Calculated properties

- Cd2 Hf1 O6 Ti1 in No. 146: HSE06+BSE reflectivity at 589 nm 15.53 %, n(589 nm) 2.301
- Al1 Pt1 Y4 Zn2 in No. 166: AM05 near-Fermi-level density of states (DOS, window half-width ≈ 0.4 eV) 0.605 states/eV per atom
- BiBO3 in P21/c, (001) surface, 7.9 Å film: r²SCAN surface energy per unit area 0.51 J/m²
- Be4B in P4/nmm, (100) surface, 6.7 Å film: HISS near-Fermi-level density of states (DOS, window half-width ≈ 0.2 eV) 0.145 states/eV per atom
- Fe6 Ni1 Pt5 in No. 71: PET-OMat-S (machine-learned potential) ΔE$_f$ -0.21 eV per atom
- MgHfTi2O7 in C2, Cl substituting for O (site 1 of 4), 1 in 21: HSE a 6.364 angstrom, lattice constant b 8.892 angstrom, unit-cell parameter c 5.235 angstrom, avg. dopant–NN distance (3 neighbors) 2.497 angstrom, atomic volume change ΔΩ/Ω$_0$ 2.115 %
- Se5 Ta1 Te3 W3 in No. 156, neutral selenium vacancy (VSe) (site 2 of 5), 48 atoms/cell: r²SCAN (remark: doubtful: the cells may differ in a second way, such as a distortion that only some of them made, so their differences needn't come from the stated change) near-Fermi-level density of states (DOS, window half-width ≈ 0.4 eV) 0.255 states/eV per atom
- In4GaAs4Sb in Imm2, (010) surface, 8.6 Å film: r²SCAN computed E$_g$ 0.88 eV
- ilmenite-type lithium metaniobate, gallium substitutional on lithium (GaLi), 1/8 substitution: GGA-PBEsol computed maximum gap around the Fermi energy 2.792 eV, computed HOMO-LUMO gap 1.036 eV [experiment: undoped LiNbO3 (ferroelectric, R3c): optical gap = 3.78 eV (direct, optical absorption)]
- Al1 Cu2 Fe4 Ga5 in No. 139: GGA-PBEsol V/N 12.2 Å^3/atom
- Nb1 Te4 Zr1 in No. 12, neutral tellurium-on-niobium antisite defect (TeNb), 36-atom host supercell, chemical potentials taken from the elemental phases: SG4 (remark: doubtful: it includes the strain energy of another functional's geometry) E$_f$ 1.64 eV
- BaMgS2, (001) film, about 9 Å thick (on the ordered crystal's own axes), with Sr for the outermost Ba: HISS electron affinity 1.71 eV